Simulation summary

Within r2SCAN meta-GGA, TiMnTe8 (P422) (remark: doubtful) is found to have a cell volume per atom of 31.1 Å^3/atom.